Simulation summary

compound; case; method; remark; energy relative to AbA BcB stacking at -2 V/nm [meV per unit cell]; energy relative to AbA BcB stacking at -1 V/nm [meV per unit cell]; energy relative to AbA BcB stacking at -0.4 V/nm [meV per unit cell]; energy relative to AbA BcB stacking at 0 V/nm [meV per unit cell]; energy relative to AbA BcB stacking at 0.4 V/nm [meV per unit cell]; energy relative to AbA BcB stacking at 1 V/nm [meV per unit cell]
bilayer of MoSSe (Se-Mo-S from the bottom) on MoSSe (S-Mo-Se from the bottom) midway between AbA BcB and AbA CaC stacking; stacking read from the bottom up, capitals denote anions, perpendicular displacement field D/ε0, positive from bottom to top, ions clamped; LDA; not checked against measurements; 17.96; 17.73; 17.59; 17.49; 17.39; 17.24
parallel bilayer of WS2 on MoS2 midway between AbA BcB and AbA CaC stacking; site labels in bottom-up order, uppercase anions, strained to be commensurate, applied vertical displacement field given as D/ε0, D > 0 upward, clamped-ion approximation; rev-vdW-DF2; not checked against measurements; 15.80; 15.54; 15.38; 15.27; 15.16; 14.99